| Crystal | Space group | System | Method | Remark | Result |
|---|---|---|---|---|---|
| a-InGaZnO4 | - | one Ne atom, at one cell's bottleneck, in a ring of 2 Ga, 3 In, 1 Zn and 6 O atoms, centred 1.75 Å from the nearest atom of the undisturbed glass, closest contact Ne to O 2.27 Å | PBE0-D3(BJ) on r2SCAN+rVV10 geometries | not checked against measurements; a learned potential made the glass; bonds of the glass change; a lower path may be missing | Ea for permeation (highest transition state on the easiest route through the glass vs. the free gas) 2.82 eV; Ea for diffusion (highest transition state on the easiest route through the glass vs. the most stable site) 2.05 eV |
| orthorhombic rhodium silicide | Pnma | Ti diffusing by the vacancy mechanism, at a Rh lattice site with a paired Rh vacancy, cell axes ordered b < a < c, rich limits bounded by the pure elements or by spontaneously forming vacancies, no competing compounds included | optB86b-vdW on r2SCAN geometries | the same calculation in r2SCAN missed its lab check; an upper bound; diffusion in real samples may be far faster | Ea for diffusion, equilibrium cv, Rh-rich 5.40 eV; Ea for diffusion, equilibrium cv, Si-rich 3.83 eV |
| the reaction HCl* → Cl* + H* on Al-terminated NiAl(100) | - | - | rev-vdW-DF2 | this method missed its lab check; probably too high; no saddle, as the path falls straight to the products; a reactant or product has no intact minimum | maximum energy along the proposed reaction path, relative to the gas-phase reactant -0.52 eV |
| gaseous Cr(CO)4(OH2) | - | name: aquatetracarbonylchromium | PBE0-D3(BJ)//ωB97X-D3(BJ) | not checked against measurements; the double hybrid and the other functionals disagree | vertical IE 7.48 eV; E(neutral) − E(anion) with both at the neutral equilibrium geometry 0.84 eV |
| adsorbed CH2OH on the iridium (211) surface already bearing 1.6 methylcyclopentadienyl groups per square nanometer | - | surface cell area 1.82 nm² | r2SCAN+rVV10//rev-vdW-DF2 | the same calculation in rev-vdW-DF2 missed its lab check on clean surfaces; an adsorbed state may be short-lived; the clean surface's cell may differ in width | change in adsorbate binding energy from the clean surface (positive = weakened, negative = strengthened) 0.22 eV |
| 4H-silicon carbide | - | H-Si pair (H_{i}–Si_{C}), C_h site, net magnetic moment 0 μB at q = +1 and 1 μB at q = 0, not the lowest-energy form but a metastable one at q = +1 | DD-r2SCAN | one charge is never the lowest (negative U) | donor level (0/+1) above Ev 2.11 eV; donor ionization energy (0/+1) 1.39 eV |
| distorted form of the adsorbate-free c-TaN(100) surface | - | C atom (bonded to 3 H and Al, and to Ta of the surface) of intact adsorbed AlMe2Cl, coverage = 0.65/nm2 | RPBE ΔSCF on r2SCAN+rVV10 geometries | its lab check passed, but had no case like this; the thin slab distorts; the surface is metastable, as it has a lower form; the slab is probably too thin, so it may be 0.4 eV off | BE(C 1s) relative to the Fermi edge with single-line experimental calibration 284.63 eV |
| hydroxylated monoclinic ZrO2(-111) surface (4.5 bridging OH/nm²) | - | surface Zr atom (bonded to 6 O, and to O of the adsorbate; 1.5 Å below the adsorbate-free surface's top heavy atom; one of 2 alike) beside intact adsorbed Hf(OMe)4, coverage = 0.75/nm2 | PBEsol ΔSCF on r2SCAN+rVV10 geometries | its lab check passed, but had no case like this; its calibration, in a metal, may not carry over; a bond of the surface opens; less sure for a transition metal in a compound | Zr 3d5/2 core-level binding energy (CLBE, from the surface's pre-adsorption vacuum level, aligned to one measured peak) 185.78 eV |
| antipolar orthorhombic HfO2 (Pbca) with 3.12% of the cations replaced by La and 1.56% of the anions by H | - | zero pressure, one Hf31LaO63H SQS | r2SCAN | not checked against measurements | total energy relative to the ferroelectric orthorhombic phase (Pca21) -12.5 meV per formula unit |
| aluminum nitride | - | substitutional Cr impurity at the Al site (Cr_{Al}), charge +1, spin 1, about C3v symmetry, nucleus: Al with 4 N at 1.87 to 1.94 Å, 3.07 Å from the atom with the most spin, mean of 3 alike | HSE06 | the isotropic part lacks core polarization | principal ²⁷Al hyperfine coupling of smallest magnitude 6.76 MHz; principal ²⁷Al hyperfine coupling of second-largest magnitude 7.02 MHz; largest-magnitude principal component of A(²⁷Al) 10.1 MHz |
| slab model of the orthorhombic Pca21 ZrO2 (001) surface (free-standing, 6 cation layers) | - | polar direction [001], 1×2 periodicity, 2 each of OH⁻/H⁺ adsorbed on the positive/negative surface, 2 Zr-site Nd and 1 V_O, all per 53 Å² cell, dopants in the film's center | r2SCAN on r2SCAN+rVV10 geometries | not checked against measurements; includes a rearrangement of a face | Nd solution energy with hexagonal Nd2O3 as source and monoclinic ZrO2 as sink -0.029 eV per Nd |
| 4H-SiC with SiO2 films on its polar faces | - | C dangling bond (backed by three Si, a C adatom over a second-layer C) with N in place of the C (charge -1; spin moment 1 μB; 0.3 Å into the amorphous SiO2 from the interface at the Si face (0001) of 4H-SiC; nearest its centre are N at 0.0 Å, Si at 1.8 Å and Si at 1.8 Å) in a stack | PBEsol on HSE06 geometries | atoms' shifts narrowly missed their lab check; one small model of the interface; its carriers may lie in a trap of the stack's own; atoms move off their sites | defect-induced initial-state Si 2p binding-energy shift averaged over 2 atoms 1.8 Å from the defect center -0.54 eV; change in initial-state Si 2p binding energy caused by the defect at one atom 2.0 Å from its centre -0.53 eV; change in initial-state C 1s binding energy caused by the defect at one atom 2.5 Å from its centre 0.20 eV; defect-induced initial-state C 1s binding-energy shift averaged over 2 atoms 2.6 Å from the defect center -1.18 eV; change in initial-state O 1s binding energy caused by the defect at one atom 2.6 Å from its centre -1.00 eV; initial-state O 1s BE shift due to the defect for the atom with the lower of 2 distinct values 3.5 Å from its center -0.64 eV |
| V_Al near the Al2O3/Al0.25Ga0.75N(0001) interface | - | d = 6.0 Å from interface 1 into Al0.25Ga0.75N, (0001) Ga-face of Al0.25Ga0.75N abutting Al2O3, NN: 4 N | HSE06 | one site in one model; the defect moves or rebonds away from this site; this method missed its lab check | effective correlation energy U_eff at charge state +3 0.96 eV |
| reaction SiH2I2* → SiH2I* + I* on Si-terminated PtSi(011) (axes b < a < c) precovered with 6.3 I per nm² | - | surface cell area 1.58 nm² | RPBE//rev-vdW-DF2 | the surface itself rearranges; the barrier may be too high, as the path starts above the reactants' lowest state; the layer rearranges into a higher form than its reference, and a lower one may exist; the reactant is unbound in this method, so this means little | transition-state energy relative to the adsorbed reactant 2.76 eV |
| solution-phase reaction S(O)2(OH)(OOH) + GeH2(SiH3)2 → H2SO4 + GeH(OH)(SiH3)2 (solvent: water) | - | un-ionized molecules at 1 M in pure water, without explicit solvation | LC-ωPBE-D3(BJ)/SMD//B3LYP-D4 | checked against only a few measurements | Gibbs free energy of reaction at 25 °C -372.0 kJ/mol |
| cubic hafnium carbide | Fm-3m | Cl trapped at a vacancy of C, Cl uptake from HCl with H2 evolution, at a site bordered by 6 Hf, counting the cost of creating the vacancy by moving one C to its elemental phase | RPBE on rescaled r2SCAN geometries | not checked against measurements | heat of solution without zero-point correction 1.85 eV; energy of dissolution (r2SCAN ZPVE included) 1.87 eV |